First-principles data

crystal & symmetry & case & theory & result \\
\hline
Zn$_4$GeBr$_4$ & P-43m, cubic & - & PET-OMat-S (machine-learned potential) & lowest optical phonon at the zone centre (negative if imaginary) -114.3 cm⁻¹ \\
Cu2GaAlO4 & P-3m1 & +2.4% biaxial strain in the (0001) plane & PBEsol & lowest optical phonon at the zone centre (negative if imaginary) 61.88 cm⁻¹; mean electronic relative permittivity 5.650 \\
SnSiGe2 & P3m1 & +2.4% uniaxial strain along [11-20], other dimensions held & GFN1-xTB (tight binding) & lowest optical phonon at the zone centre (negative if imaginary) 33.76 cm⁻¹ \\
FeIr$_6$Pt & P4/mmm, tetragonal & - & MACE-MPA-0 (machine-learned potential) & lowest optical phonon at the zone centre (negative if imaginary) 95.13 cm⁻¹ \\